DFT (PBEsol) gives a neutral F vacancy (2-fold site) in TlAlF4 [I4/mcm] (24-atom cell) a total magnetic moment per cell of 1 μB and a maximum local spin moment of 0.050 μB. DFT (r2SCAN) gives N_O in Sc₂O₃ [No. 167] (1 in 24) a total magnetic moment per cell of 1 μB and a maximum local spin moment of 0.658 μB. SCAN predicts that Hf_Ca in CaB₆ [No. 221] (1 in 8) (remark: doubtful: the moment doesn't fit the electron count, so bands are partly filled on this k-mesh) has a total magnetic moment per cell of 0.889 μB and a maximum local spin moment of 0.376 μB. DFT (LDA) predicts that Pb substituting for Al in Sc2InAlO6 [R3] (1 in 4) has a total magnetic moment per cell of 1 μB and a maximum local spin moment of 0.418 μB. DFT (r2SCAN) gives V_Pt (q = 0) (4-fold site) in Pt₃ZnO₆ [No. 65] (30-atom cell) a total magnetic moment per cell of 2.001 μB and a maximum local spin moment of 0.264 μB. B3LYP gives Sb_Sn in SnPtS₂Se₂ [No. 156] (1 in 4) (remark: doubtful) a total magnetic moment per cell of 0.500 μB and a maximum local spin moment of 0.072 μB. PBE+D3(BJ) predicts that Te_Mo (q = 0) (next to 3 S and 3 Te) in WMoS₃Te [No. 156] (36-atom cell) (remark: doubtful) has a total magnetic moment per cell of 0.250 μB and a maximum local spin moment of 0.075 μB. DFT (LDA) predicts that a neutral Bi-on-S antisite in demicheleite-(I) (BiSI) [Pnma] (24-atom cell) (remark: doubtful) has a total magnetic moment per cell of 0.318 μB and a maximum local spin moment of 0.069 μB. DFT (LDA) gives C_N in rock salt ScN [No. 225] (1 in 16) (remark: doubtful: the moment doesn't fit the electron count, so bands are partly filled on this k-mesh) a total magnetic moment per cell of 0.778 μB and a maximum local spin moment of 0.174 μB. DFT (PBEsol) predicts that Al_Sn in CuSnF₆ [No. 2] (1 in 4) has a total magnetic moment per cell of 5 μB and a maximum local spin moment of 0.902 μB. DFT (PBEsol) predicts that Baᵢ (q = 0) in BaTiSi₃O₉ [No. 188] (28-atom cell) (remark: doubtful: the moment doesn't fit the electron count, so bands are partly filled on this k-mesh) has a total magnetic moment per cell of 1.29 μB and a maximum local spin moment of 1.086 μB. DFT (PBE) gives As_C (site 6 of 6) in TiSiC₂ [No. 156] (1 in 18) (remark: doubtful) a total magnetic moment per cell of 0.001 μB and a maximum local spin moment of 0.000 μB.